Computed values

Calculations on CuH [P63mc] with hybrid DFT (HSE06) yield a polycrystalline shear modulus G of 38.4 GPa, a tensile modulus (isotropic) of 102 GPa, a Poisson's ratio (polycrystalline average) of 0.335, an elastic stiffness constant C11 of 153 GPa, an elastic stiffness constant C12 of 79.5 GPa and an elastic stiffness constant C13 of 77.2 GPa.